Crystal & Space group & Case & Theory & IP [eV] \\
\hline
HgZnTe2 & Pmc21 & (010) surface, ending in Te over Zn, from the bulk band edges & HSE06 & 5.40 \\
Ba$_2$Mn$_2$Sb$_2$O & P6$_3$/mmc, No. 194 & (0001) surface plane, terminated by Mn over Sb, from the bulk band edges & r2SCAN+rVV10 & 4.77 \\